| crystal | symmetry | system | method | remark | result |
|---|---|---|---|---|---|
| N vacancy close to the SiO2/Al0.25Ga0.75N interface for the two polar orientations of Al0.25Ga0.75N | - | 0.7 Å into the Al0.25Ga0.75N from interface 2, the N face, (000-1), of Al0.25Ga0.75N against SiO2, at a site bonded to 1 Al + 2 Ga + 1 Si, Fermi level at the VBM of Al0.25Ga0.75N, against N2 molecules | HISS | one site in one model; the defect moves or rebonds away from this site; not checked against measurements | formation energy of the +1 charge state -0.28 eV; formation energy of the 0 charge state 3.82 eV; formation energy of the -1 charge state 8.24 eV |
| quartz (silica) | P3221 | complex formed by substitutional Sn on the Si site and substitutional S on the O site (Sn_Si–S_O), charge +1, spin 1/2, about C1 symmetry, nucleus: Sn with 3 O at 1.88 to 1.91 Å and 1 S at 2.45 Å, part of the defect, 2.45 Å from the atom with the most spin | PBEsol on HSE06 geometries | - | Voronoi spin population of the atom -0.004 electrons |